{"compound": "diamond cubic silicon", "space_group": "Fd-3m, #227", "system": "Au_Si–Li_i pair, charge +1, spin 3/2, about C3v symmetry, nucleus: Li with 9 Si at 2.45 to 2.77 Å and 1 Au at 2.47 Å, part of the defect, 2.47 Å from the atom with the most spin", "method": "r2SCAN on HSE06 geometries", "remark": "the ground state is unsure", "isotropic ⁷Li hyperfine coupling a [MHz]": 3.40, "axial ⁷Li hyperfine coupling b (A∥ = a + 2b) [MHz]": 0.45, "quadrupole coupling eQVzz/h of ⁷Li [MHz]": 0.10, "net spin on the atom (in its Voronoi cell) [electrons]": 0.066}
{"compound": "wurtzite gallium nitride", "space_group": "P63mc, #186", "system": "Li_Ga–O_N pair, charge +1, spin 1, about C1 symmetry, nucleus: Li with 1 O at 1.91 Å and 3 N at 1.94 to 2.31 Å, part of the defect, 2.23 Å from the atom with the most spin", "method": "r2SCAN on HSE06 geometries", "isotropic ⁷Li hyperfine coupling a [MHz]": -6.86, "axial ⁷Li hyperfine coupling b (A∥ = a + 2b) [MHz]": -1.17, "quadrupole coupling eQVzz/h of ⁷Li [MHz]": 0.27, "net spin on the atom (in its Voronoi cell) [electrons]": 0.051}